Relaxed structures from a DFT study of an O vacancy near the interface of Hf0.5Zr0.5O2/SiO2 on Si(001)

They can include metastable forms and reference structures, such as a clean host or a free molecule. Learned potentials proposed many of the starting structures, and made any amorphous part.

A periodic cell (H4Hf17O129Si122Zr16, charge -1, net moment 1 μB), relaxed in HSE06:
288
Lattice="10.8885 0 0 0 10.8885 0 1.0861 -0.355 38.0228" pbc="T T T"
O 2.83 2.666 0.129
Si 4.032 3.784 0.115
O 8.335 8.087 0.195
Si 9.469 9.25 0.292
Si 1.571 1.682 0.431
Si 2.026 7.041 0.394
Si 4.115 9.376 0.45
Si 7.214 6.961 0.529
Si 7.529 1.778 0.609
Si 9.185 3.554 0.649
Si 2.822 0.027 1.635
Si 5.661 2.774 1.61
Si 0.255 8.128 1.559
Si 8.494 -0.007 1.744
Si 3.073 5.408 1.654
Si 8.315 5.37 1.821
Si 5.646 8.181 1.767
Si 0.109 2.733 1.875
Si 4.272 1.374 2.965
Si 1.593 4.136 3.048
Si 9.796 6.778 3.013
Si 1.532 9.508 3.019
Si 6.909 4.084 3.149
Si 4.349 6.759 3.113
Si 7.045 9.553 3.073
Si 9.792 1.268 3.218
Si 5.634 0.022 4.375
Si 2.941 2.725 4.372
Si 8.341 2.687 4.423
Si 0.24 5.468 4.425
Si 8.418 8.147 4.381
Si 2.921 8.154 4.371
Si 5.648 5.446 4.535
Si 0.267 10.814 4.51
Si 4.29 9.522 5.746
Si 1.62 1.359 5.788
Si 6.985 1.351 5.78
Si 4.257 4.062 5.806
Si 9.739 4.071 5.752
Si 1.579 6.825 5.779
Si 7.066 6.817 5.804
Si 9.744 9.478 5.808
Si 2.963 -0.002 7.144
Si 8.366 -0.015 7.101
Si 0.217 2.714 7.111
Si 5.644 2.713 7.129
Si 8.407 5.43 7.144
Si 2.917 5.456 7.124
Si 5.667 8.179 7.119
Si 0.218 8.137 7.156
Si 4.32 1.362 8.513
Si 9.72 1.351 8.46
Si 1.562 4.101 8.476
Si 7.01 4.067 8.482
Si 4.299 6.8 8.476
Si 9.751 6.79 8.526
Si 1.581 9.513 8.487
Si 7.032 9.533 8.489
Si 5.701 0.009 9.849
Si 11.061 -0.032 9.799
Si 8.356 2.697 9.829
Si 2.956 2.771 9.808
Si 5.655 5.435 9.83
Si 2.962 8.17 9.836
Si 8.373 8.165 9.85
Si 11.105 5.428 9.866
Si 1.564 1.368 11.047
Si 4.321 4.095 11.242
Si 9.689 4.074 11.177
Si 1.593 6.811 11.195
Si 6.993 6.804 11.194
Si 4.363 9.521 11.183
Si 9.711 9.528 11.238
Si 7.035 1.349 11.264
Si 2.972 0.079 12.368
Si 11.065 2.642 12.402
Si 8.344 5.456 12.54
Si 11.114 8.167 12.546
Si 5.681 2.723 12.622
Si 2.976 5.507 12.576
Si 5.688 8.165 12.604
Si 8.339 -0.05 12.666
Si 1.534 4.034 13.677
Si 1.673 9.602 13.716
Si 4.279 1.311 13.896
Si 9.786 1.319 13.905
Si 9.732 6.813 13.901
Si 7.017 4.118 13.994
Si 4.261 6.912 14.03
Si 7.012 9.467 14.121
Si 2.626 2.515 15.035
Si 10.932 5.172 15.028
Si 0.567 0.185 15.129
Si 8.726 2.969 15.16
Si 3.288 8.776 15.185
Si 5.101 10.394 15.187
Si 5.866 5.761 15.291
Si 8.248 7.842 15.44
O 1.573 1.39 15.58
O 9.841 4.082 15.652
O 7.071 6.761 15.755
H 0.822 5.793 16.124
O 3.044 3.321 16.393
O 8.17 2.218 16.511
O 11.217 10.264 16.546
H 5.377 -0.07 16.591
O 5.154 5.39 16.716
O 2.512 8.676 16.671
O 8.913 8.101 16.942
Si 1.304 9.383 17.508
Si 2.587 3.396 17.935
Si 7.875 2.731 18.009
O 6.477 3.541 17.955
O 10.048 5.947 18.009
O 1.074 4.011 18.082
Si 5.32 4.651 18.126
Si 9.802 7.539 18.182
O 11.24 8.275 18.207
O 9.229 3.506 18.496
O 2.644 1.925 18.58
O 3.827 4.216 18.618
Si 10.507 4.522 18.635
O 1.971 10.278 18.69
O 7.515 1.514 18.989
O 5.926 5.579 19.317
Si 2.052 0.774 19.521
O 9.049 7.787 19.637
O 11.433 1.257 19.915
O 6.647 10.122 20.016
O 10.717 4.749 20.22
Si 7.527 0.585 20.292
O 9.109 0.262 20.532
Si 6.367 5.224 20.832
O 2.919 0.625 20.877
Si 10.387 1.042 21.099
O 7.817 4.592 21.131
Si 9.214 8.021 21.234
Hf 5.999 8.828 21.33
O 5.279 4.195 21.49
O 6.349 6.697 21.532
O 10.377 8.978 21.644
O 7.05 1.264 21.671
O 3.261 5.801 21.733
Zr 9.728 4.498 21.835
O 10.038 2.433 21.93
O 4.154 8.276 21.957
O 7.862 8.589 22.043
O 9.337 6.618 22.097
O 2.85 3.192 22.214
O 1.564 7.73 22.217
Si 3.891 4.406 22.252
O 11.055 0.313 22.388
Si 3.029 7.225 22.442
O 5.451 10.277 22.632
Hf 3.122 1.086 22.783
O 11.281 4.815 23.2
Zr 0.701 9.265 23.177
O 2.601 10.014 23.325
Zr 7.585 6.661 23.363
Hf 6.58 0.892 23.568
O 4.87 1.94 23.613
O 1.594 1.86 23.777
O 3.844 4.626 23.909
O 6.466 5.048 23.888
Hf 10.44 1.588 23.992
O 8.854 4.908 23.986
O 8.411 2.012 24.052
O 3.349 7.238 24.111
O 5.883 7.637 24.113
Hf 1.847 3.864 24.24
Zr 4.449 9.236 24.186
O 11.47 7.867 24.735
O 10.633 -0.211 24.811
Zr 10.423 6.059 24.789
O 8.717 7.474 24.839
O 6.239 10.2 24.957
Zr 7.508 3.651 25.089
Hf 5.04 5.956 25.056
O 3.713 0.349 25.163
O 11.003 3.091 25.327
O 1.382 5.513 25.51
O 6.568 1.726 25.571
Zr 4.532 2.218 25.785
O 2.705 3.044 25.967
O 5.584 4.053 26
Hf 2.15 7.347 26.086
O 3.702 8.795 26.097
O 6.698 6.303 26.397
O 3.757 6.067 26.584
O 8.626 9.783 26.599
O 9.786 6.03 26.668
Zr 6.831 -0.215 26.829
Hf 8.304 7.607 26.85
O 1.468 0.805 26.947
Hf 10.537 10.472 26.86
O 7.984 3.777 26.99
O 1.273 9.15 26.955
Zr 3.029 10.495 26.994
O 9.942 1.496 27.15
Hf 0.932 2.743 27.237
O 4.714 0.927 27.424
O 6.522 8.843 27.643
Zr 6.496 4.952 27.966
O 1.898 6.901 28.127
O 9.963 7.946 28.116
O 7.271 1.178 28.253
O 10.391 3.952 28.279
O 2.248 3.786 28.415
Hf 8.876 2.537 28.484
O 4.916 3.693 28.539
Zr 3.355 5.495 28.58
O 8.025 6.199 28.616
Hf 9.957 5.893 28.836
O 5.204 6.434 28.927
O 2.775 9.728 28.977
O 10.617 10.357 28.951
Zr 11.709 8.541 29.074
Zr 5.611 1.921 29.308
O 0.919 1.892 29.46
O 7.291 3.487 29.508
Hf 5.771 8.363 29.478
O 5.412 10.499 29.733
O 3.744 1.531 29.986
O 11.068 6.96 30.206
Hf 2.361 2.983 30.313
O 9.256 1.895 30.36
O 2.915 5.106 30.466
O 7.37 8.226 30.477
Hf 3.616 10.392 30.617
Zr 10.884 0.513 30.681
O 9.545 4.688 30.834
O 4.423 8.507 30.992
O 0.89 9.386 30.987
O 5.83 2.567 31.39
Zr 7.911 3.282 31.518
O 1.978 0.884 31.697
O 1.051 3.715 31.742
Si 7.716 8.439 32.038
Si 10.576 4.526 32.056
O 3.497 3.402 32.201
O 7.085 4.978 32.206
O 2.401 7.242 32.35
O 9.177 7.883 32.286
Hf 11.164 7.89 32.25
O 9.882 0.146 32.393
O 7.477 9.989 32.399
Zr 2.51 5.208 32.573
O 7.809 1.737 32.721
Si 4.831 2.648 32.691
O 11.229 5.841 32.71
O 3.228 9.877 32.785
O 6.522 7.635 32.879
Si 8.407 0.281 33.033
O 4.272 1.151 33.019
Si 2.764 0.513 33.097
O 4.746 5.997 33.065
Hf 4.059 7.986 33.058
O 9.776 3.623 33.173
Si 6.389 5.988 33.222
O 5.408 3.349 34.047
O 11.178 8.734 34.037
O 1.925 0.809 34.404
O 2.437 5.263 34.515
O 8.229 0.102 34.646
O 7.181 5.873 34.637
Si 9.991 3.462 34.838
O 3.407 7.672 34.908
O 11.508 2.901 35.177
O 8.798 2.529 35.346
O 9.633 4.933 35.383
O 9.257 7.482 35.35
O 3.457 2.572 35.465
Si 2.445 6.51 35.547
Si 10.748 8.164 35.478
Si 1.942 1.958 35.564
Si 5.093 2.857 35.63
Si 8.489 6.081 35.598
Si 7.825 1.271 35.69
O 6.226 1.642 35.693
O 11.824 7.012 35.828
O 10.805 9.237 36.714
O 1.836 1.231 37.001
O 2.889 5.924 36.987
O 7.862 5.992 37.088
O 8.22 0.787 37.16
H 10.733 3.607 37.328
H 5.851 9.599 37.263
O 4.126 7.888 37.976

A periodic cell (H8Hf34O259Si244Zr32, charge +2), relaxed in HSE06:
577
Lattice="10.8885 10.8885 0 -10.8885 10.8885 0 1.0861 -0.355 38.0228" pbc="T T T"
O -2.553 8.109 0.225
O 2.859 13.609 0.164
O -7.955 13.711 0.198
O -2.571 18.992 0.206
Si -1.396 9.244 0.274
Si 4.034 14.736 0.295
Si -1.429 20.148 0.264
Si 2.006 7.029 0.37
Si -6.763 9.397 0.448
Si 1.602 12.61 0.426
Si 2.017 17.955 0.381
Si 1.649 1.781 0.492
Si -3.672 6.968 0.512
Si 4.11 9.378 0.45
Si -3.692 17.856 0.496
Si -1.706 3.577 0.639
Si -3.341 12.666 0.576
Si 7.508 12.682 0.592
Si -1.701 14.468 0.638
Si -6.917 14.628 1.024
Si 0.261 8.129 1.572
Si 2.834 10.939 1.635
Si 0.246 19.042 1.552
Si -2.384 10.886 1.724
Si 8.487 10.901 1.724
Si -8.032 10.955 1.655
Si 5.674 13.671 1.674
Si 3.031 16.354 1.721
Si -2.576 5.384 1.828
Si -5.244 8.187 1.763
Si 5.645 8.196 1.768
Si -2.576 16.281 1.817
Si 0.105 2.784 1.896
Si 2.929 5.556 1.942
Si -5.075 13.578 1.874
Si 0.114 13.649 1.866
Si -1.106 6.794 3.023
Si -9.363 9.543 3.014
Si 1.538 9.536 3.018
Si 4.276 12.267 2.993
Si -1.093 17.691 3.012
Si -6.545 6.8 3.139
Si -3.851 9.572 3.06
Si 7.042 9.576 3.07
Si -6.645 12.24 3.092
Si 1.566 15.055 3.078
Si -1.103 1.288 3.21
Si -3.968 4.108 3.177
Si 1.491 4.151 3.205
Si 4.368 6.864 3.226
Si -1.099 12.188 3.205
Si -3.9 15.039 3.269
Si -7.971 8.197 4.395
Si -2.482 8.174 4.395
Si -5.228 10.898 4.448
Si 5.634 10.923 4.403
Si 2.932 13.632 4.389
Si -2.477 19.058 4.391
Si -2.539 2.713 4.453
Si 2.915 2.751 4.466
Si 0.166 5.523 4.53
Si 2.91 8.234 4.451
Si -10.63 10.841 4.518
Si 0.258 10.839 4.511
Si -2.497 13.598 4.499
Si 0.222 16.383 4.454
Si -5.246 5.471 4.553
Si 5.649 5.488 4.606
Si -1.182 4.089 5.823
Si -3.833 6.839 5.822
Si 1.571 6.866 5.828
Si 7.074 6.857 5.849
Si -6.608 9.536 5.795
Si -1.148 9.505 5.817
Si 4.295 9.575 5.808
Si -9.297 12.251 5.84
Si -3.89 12.264 5.823
Si 1.611 12.268 5.801
Si 6.985 12.257 5.798
Si -1.125 14.995 5.816
Si 4.252 14.974 5.818
Si 1.573 17.743 5.794
Si -1.149 20.389 5.817
Si 4.258 4.095 5.861
Si -2.514 10.889 7.146
Si 8.366 10.893 7.132
Si 0.205 2.736 7.171
Si -2.511 5.46 7.202
Si 2.908 5.487 7.178
Si -5.222 8.191 7.165
Si 0.205 8.176 7.202
Si 5.666 8.208 7.173
Si -7.933 10.906 7.196
Si 2.952 10.929 7.193
Si -5.242 13.623 7.18
Si 0.233 13.621 7.164
Si 5.639 13.626 7.157
Si -2.483 16.346 7.196
Si 2.914 16.368 7.15
Si 0.213 19.052 7.184
Si -1.178 1.365 8.504
Si -3.899 4.088 8.526
Si 1.558 4.123 8.521
Si -6.593 6.812 8.513
Si 4.3 6.824 8.521
Si -9.317 9.53 8.525
Si 1.574 9.546 8.527
Si -3.858 9.552 8.526
Si 7.034 9.562 8.53
Si -1.163 12.26 8.501
Si -3.88 14.982 8.527
Si 1.573 15.014 8.515
Si -1.147 6.816 8.563
Si -6.572 12.272 8.554
Si 4.318 12.285 8.551
Si -1.135 17.706 8.563
Si 2.955 2.792 9.862
Si -5.244 5.454 9.889
Si 0.208 5.452 9.912
Si 5.652 5.456 9.886
Si -7.933 8.185 9.881
Si -2.521 8.186 9.905
Si 2.953 8.194 9.883
Si 8.372 8.188 9.9
Si -5.189 10.918 9.894
Si 0.173 10.88 9.857
Si 5.697 10.926 9.893
Si 11.058 10.874 9.851
Si -2.533 13.603 9.878
Si 8.345 13.604 9.878
Si 2.962 13.688 9.866
Si 0.218 16.338 9.908
Si 1.562 1.386 11.092
Si 1.568 12.28 11.094
Si -1.205 4.093 11.216
Si -3.901 6.825 11.241
Si 1.587 6.832 11.238
Si 6.992 6.828 11.238
Si -6.53 9.54 11.217
Si 4.36 9.545 11.218
Si -1.197 14.983 11.215
Si 1.59 17.717 11.24
Si 4.319 4.114 11.291
Si -1.181 9.549 11.287
Si 9.708 9.548 11.288
Si -3.857 12.255 11.307
Si 7.027 12.258 11.312
Si 4.318 15.005 11.301
Si 0.173 2.661 12.448
Si -7.917 10.981 12.417
Si 2.972 10.984 12.419
Si 0.178 13.552 12.451
Si -2.551 5.472 12.593
Si 2.967 5.526 12.623
Si 0.221 8.183 12.598
Si -2.546 16.363 12.587
Si 2.967 16.416 12.63
Si 0.223 19.071 12.596
Si -5.204 8.191 12.652
Si 5.685 8.191 12.65
Si -2.555 10.859 12.719
Si 8.332 10.859 12.718
Si -5.208 13.627 12.675
Si 5.68 13.629 12.683
Si 1.531 4.052 13.718
Si 1.533 14.941 13.723
Si -9.217 9.614 13.758
Si 1.672 9.615 13.758
Si -1.158 6.826 13.945
Si -6.607 12.21 13.942
Si -1.098 12.221 13.943
Si 4.282 12.209 13.946
Si 9.788 12.22 13.944
Si -1.156 17.715 13.943
Si -3.872 15.024 14.034
Si 7.014 15.024 14.045
Si -6.634 6.935 14.066
Si 4.255 6.932 14.062
Si -3.883 9.49 14.169
Si 7.005 9.489 14.168
Si 2.623 2.528 15.076
Si 0.047 5.189 15.078
Si 2.624 13.416 15.079
Si 0.048 16.08 15.079
Si 0.565 0.194 15.175
Si -2.16 2.978 15.202
Si -7.606 8.787 15.232
Si 3.283 8.785 15.23
Si -5.789 10.413 15.247
Si 5.1 10.411 15.248
Si 0.566 11.083 15.177
Si -2.16 13.871 15.194
Si -5.034 5.781 15.332
Si 5.857 5.776 15.326
Si -2.646 7.857 15.481
Si 8.242 7.855 15.477
O 1.566 1.406 15.611
O 1.565 12.295 15.614
O -1.044 4.092 15.68
O -1.046 14.985 15.677
O -3.825 6.777 15.783
O 7.064 6.774 15.777
H 0.836 5.815 16.16
H 0.836 16.706 16.162
O 3.05 3.342 16.414
O 3.054 14.23 16.415
O -2.722 13.106 16.522
O 8.171 13.099 16.531
O 0.326 10.259 16.575
H -5.509 10.844 16.646
H 5.38 10.837 16.649
O 0.324 21.148 16.573
O 5.126 5.407 16.732
O 2.499 8.661 16.696
O 5.116 16.311 16.736
O 2.498 19.55 16.696
O -1.974 8.117 16.964
O -1.975 19.002 16.96
Si 1.297 9.373 17.545
Si 1.294 20.262 17.543
O -4.418 14.446 17.933
O 6.476 14.464 17.916
Si 2.583 3.402 17.959
O -0.851 5.942 17.997
Si -3.027 13.626 18.02
Si 7.858 13.631 18.025
Si 2.586 14.288 17.96
O -0.847 16.828 17.993
O 1.066 4.007 18.081
Si 5.31 4.659 18.14
O 1.067 14.891 18.08
Si 5.307 15.553 18.139
Si -1.094 7.53 18.204
O 0.345 8.265 18.233
Si -1.095 18.415 18.201
O 0.341 19.154 18.232
O -1.668 3.505 18.506
O -1.667 14.393 18.502
O 3.821 4.223 18.641
Si -0.389 4.522 18.642
O -8.235 12.81 18.574
O 2.658 12.807 18.573
O 3.822 15.11 18.642
Si -0.387 15.408 18.639
O -8.91 10.273 18.7
O 1.981 10.272 18.702
O -3.407 12.405 18.979
O 7.456 12.427 18.996
O -4.964 5.591 19.317
O 5.929 5.59 19.313
Si -8.828 11.664 19.524
Si 2.065 11.663 19.526
O -1.863 7.766 19.642
O -1.869 18.646 19.636
O 0.555 1.265 19.904
O 0.56 12.154 19.904
O -4.229 10.101 19.985
O 6.646 10.11 19.993
O -0.169 4.764 20.217
O -0.168 15.65 20.215
Si -3.355 11.454 20.266
Si 7.521 11.462 20.274
O -1.766 11.148 20.475
O 9.112 11.154 20.461
Si -4.522 5.219 20.829
Si -4.517 16.111 20.826
O -7.959 11.506 20.871
O 2.935 11.505 20.873
Si -0.511 1.036 21.066
O -3.072 4.584 21.111
Si -0.5 11.925 21.072
O -3.068 15.476 21.114
Si -1.686 8.013 21.237
Si -1.685 18.898 21.229
Hf -4.889 8.816 21.302
Hf 5.997 8.823 21.314
O -4.538 6.689 21.532
O 6.351 6.692 21.529
O -5.603 15.071 21.469
O 5.283 15.067 21.474
O -0.516 8.969 21.62
O -0.51 19.856 21.595
O 3.263 5.785 21.716
O -3.818 12.124 21.652
O 7.071 12.121 21.669
O 3.262 16.669 21.707
Zr -1.171 4.489 21.823
Zr -1.164 15.376 21.823
O -0.862 2.423 21.903
O 4.155 8.261 21.947
O -0.855 13.312 21.907
O -6.731 8.257 21.952
O -3.036 8.588 22.041
O 7.858 8.587 22.039
O -1.559 6.612 22.099
O -1.551 17.502 22.099
O 2.85 3.181 22.198
Si 3.898 4.391 22.23
O 1.562 7.715 22.193
O 2.851 14.063 22.2
Si 3.893 15.276 22.232
O 1.561 18.6 22.179
O 0.136 0.295 22.36
Si 3.025 7.21 22.42
O 0.157 11.189 22.362
Si 3.023 18.09 22.414
O -5.453 10.269 22.596
O 5.435 10.271 22.614
Hf -7.763 11.953 22.777
Hf 3.131 11.955 22.779
Zr 0.695 20.131 23.137
O 0.391 4.817 23.17
Zr 0.7 9.251 23.151
O 0.394 15.695 23.177
O -8.302 9.993 23.295
O 2.597 9.996 23.309
Zr -3.309 6.649 23.358
Zr -3.306 17.54 23.352
Hf -4.306 11.761 23.537
Hf 6.58 11.761 23.557
O -6.007 12.83 23.576
O 4.877 12.823 23.601
O 1.58 1.847 23.742
O 1.593 12.732 23.759
O 3.851 4.606 23.89
O -4.424 5.03 23.873
O 3.846 15.498 23.89
O -4.423 15.921 23.87
Hf -0.461 1.569 23.952
O -2.036 4.89 23.97
Hf -0.449 12.461 23.963
O -2.478 12.884 24.029
O 8.406 12.889 24.035
O -2.035 15.779 23.966
O 3.344 7.219 24.092
O -5.012 7.616 24.108
O 5.88 7.621 24.104
Zr -6.445 9.206 24.137
O 3.338 18.102 24.085
Hf 1.844 3.855 24.186
Zr 4.444 9.216 24.161
Hf 1.847 14.737 24.208
O 0.579 7.852 24.713
O 0.578 18.737 24.698
Zr -0.463 6.042 24.764
O -2.168 7.454 24.83
O -0.25 10.661 24.784
O 10.628 10.663 24.787
Zr -0.463 16.93 24.761
O -2.17 18.349 24.825
O -4.648 10.174 24.913
O 6.238 10.178 24.935
Hf 5.041 5.942 25.034
Hf 5.036 16.824 25.038
O -7.183 11.237 25.1
O 3.71 11.226 25.138
Zr -3.378 14.521 25.054
Zr 7.507 14.524 25.066
O 0.102 3.093 25.28
O 0.113 13.973 25.298
O 1.384 5.495 25.483
O -4.326 12.593 25.54
O 1.382 16.387 25.486
O 6.567 12.594 25.56
Zr -6.358 13.113 25.716
Zr 4.532 13.098 25.756
O 2.695 3.029 25.92
O 2.703 13.922 25.944
O -5.304 14.926 25.988
O 5.583 14.926 25.991
Hf 2.144 18.224 26.044
Hf 2.145 7.335 26.05
O -7.195 8.789 26.051
O 3.701 8.781 26.076
O -4.184 6.281 26.383
O 6.702 6.285 26.382
O 3.755 6.056 26.561
O -2.249 9.752 26.565
O 8.622 9.769 26.576
O -1.099 16.9 26.647
O 3.754 16.953 26.566
O -1.093 6.005 26.653
Hf -2.578 7.579 26.831
Hf 8.304 7.594 26.825
Hf -0.34 10.454 26.824
Hf 10.528 10.457 26.822
Zr -4.036 10.632 26.767
Zr 6.824 10.652 26.801
O 1.457 0.804 26.933
O 1.275 9.135 26.931
Zr -7.867 10.493 26.926
O 1.472 11.682 26.933
O 1.262 20.031 26.909
O -2.902 3.759 26.97
Zr 3.033 10.481 26.969
O -2.903 14.644 26.957
O -0.942 1.486 27.116
O -0.941 12.367 27.105
Hf 0.917 2.745 27.151
Hf 0.934 13.622 27.192
O -6.198 11.82 27.373
O 4.71 11.804 27.401
O -4.36 8.819 27.613
O 6.525 8.818 27.621
Zr -4.391 4.937 27.949
Zr -4.386 15.827 27.946
O 1.887 6.883 28.097
O -0.921 7.922 28.101
O 1.874 17.768 28.09
O -0.916 18.822 28.081
O -3.616 12.026 28.203
O 7.271 12.043 28.226
O -0.49 3.917 28.264
O -0.501 14.82 28.258
O 2.233 3.775 28.367
Hf -2.015 13.407 28.421
Hf 8.868 13.406 28.442
O 2.242 14.664 28.391
Zr 3.355 5.494 28.533
O -5.988 14.569 28.531
O 4.908 14.573 28.53
Zr 3.35 16.375 28.546
O -2.853 6.171 28.608
O -2.849 17.063 28.6
Hf -0.92 5.87 28.804
Hf -0.914 16.777 28.789
O -5.689 6.419 28.905
O 5.204 6.418 28.907
O -8.114 9.688 28.894
O -0.269 10.341 28.924
O 10.602 10.33 28.942
Zr 0.82 8.522 29.045
O 2.772 9.706 28.96
Zr 0.838 19.42 29.026
Zr -5.306 12.748 29.178
Zr 5.603 12.786 29.258
Hf -5.128 8.349 29.44
O 0.936 1.842 29.51
Hf 5.784 8.348 29.454
O 0.914 12.767 29.458
O -3.585 14.359 29.46
O 7.297 14.355 29.48
O -5.53 10.461 29.675
O 5.405 10.472 29.698
O -7.157 12.383 29.97
O 3.739 12.4 29.97
Hf 2.367 2.987 30.238
O 0.178 6.942 30.195
O 0.181 17.869 30.19
O 9.248 12.738 30.328
O -1.641 12.766 30.324
Hf 2.362 13.864 30.278
O 2.884 5.126 30.428
O 7.396 8.23 30.443
O 2.889 16.009 30.441
O -3.528 8.243 30.455
Hf -7.332 10.339 30.558
Hf 3.617 10.37 30.591
Zr 0.005 11.377 30.648
Zr 10.859 11.377 30.646
O -1.323 4.632 30.832
O -1.317 15.551 30.841
O -6.497 8.477 30.957
O 4.44 8.488 30.985
O 0.887 9.367 30.967
O 1.018 20.288 30.961
O -5.006 13.292 31.258
O 5.857 13.391 31.335
Zr -2.908 14.134 31.434
Zr 7.923 14.132 31.475
O 1.091 3.69 31.737
O 1.973 11.736 31.684
O -8.771 11.747 31.794
O 1.08 14.589 31.751
Si -0.286 4.487 32.046
Si -3.174 8.444 32.01
Si 7.747 8.428 32.002
O 3.535 3.39 32.062
O 3.525 14.29 32.134
Si -0.279 15.407 32.057
O -3.835 15.792 32.142
O -3.775 4.947 32.179
Hf 0.271 7.872 32.214
Hf 0.315 18.776 32.203
O 2.411 7.233 32.345
O -1.714 7.894 32.275
O -1.673 18.778 32.253
O -3.425 9.99 32.4
O 7.495 9.969 32.395
O -1.005 11.027 32.376
O 9.911 11.007 32.391
O 2.436 18.142 32.362
Zr 2.509 5.224 32.517
Si -5.982 13.626 32.454
Zr 2.54 16.094 32.542
Si 4.837 13.497 32.601
O 0.357 5.817 32.688
O -3.073 12.635 32.728
O 7.841 12.609 32.72
O 0.372 16.733 32.692
O -4.36 7.617 32.85
O 6.558 7.597 32.83
O 3.237 9.848 32.786
O -7.366 9.959 32.852
O 4.765 5.972 33.016
Hf -6.755 7.95 33.033
Hf 4.089 7.971 33.032
Si 8.431 11.146 33.023
Si -2.476 11.168 33.006
O 4.262 12.024 32.987
O 4.781 16.854 33.05
Si 2.759 11.369 33.077
O -1.066 3.588 33.181
Si -4.462 5.96 33.192
Si 6.413 5.954 33.16
Si -8.053 11.368 33.179
O -1.082 14.505 33.179
O -6.544 12.25 33.409
O -5.408 14.268 33.84
O 5.436 14.207 33.942
O 0.332 8.696 34.023
O 0.323 19.624 34.007
O 1.932 11.675 34.395
O 2.007 0.739 34.504
O 2.47 5.208 34.486
O 2.471 16.143 34.5
O -3.657 5.865 34.604
O -2.658 10.987 34.636
O 8.264 10.966 34.643
O -3.661 16.725 34.572
Si -0.899 3.436 34.831
Si -5.989 13.129 34.841
Si -0.883 14.342 34.83
O 3.47 7.611 34.901
O 3.462 18.554 34.891
O 0.623 2.851 35.201
O 0.624 13.765 35.194
O -2.104 13.423 35.346
O -1.6 18.356 35.328
O -1.231 4.902 35.4
O -1.575 7.452 35.356
O 3.489 13.428 35.43
O 8.799 13.397 35.351
O -1.235 15.805 35.402
Si -0.111 19.045 35.439
O 3.481 2.579 35.504
Si 2.501 6.453 35.522
Si -0.081 8.124 35.46
Si 1.967 12.833 35.538
Si 5.115 13.686 35.467
Si 2.485 17.398 35.519
Si 1.934 1.948 35.597
Si -2.369 6.063 35.583
Si -3.077 12.169 35.638
O -4.736 12.481 35.584
O 6.205 12.465 35.613
Si -2.382 16.96 35.559
Si 7.814 12.137 35.658
O 1.002 6.984 35.837
O 0.976 17.912 35.809
O -0.041 9.205 36.705
O 5.441 14.686 36.715
O -0.08 20.117 36.692
O 2.939 5.871 36.988
O 1.883 12.139 37
O 2.909 16.835 36.983
O 1.929 1.3 37.071
O -3.001 6.006 37.076
O -3.029 16.897 37.053
O 8.159 11.694 37.162
O -2.839 11.758 37.166
H -0.127 3.649 37.337
H -5.042 9.625 37.258
H 5.834 9.579 37.251
H -0.175 14.53 37.317
O -6.786 7.94 38.003
O 4.133 7.861 38.016
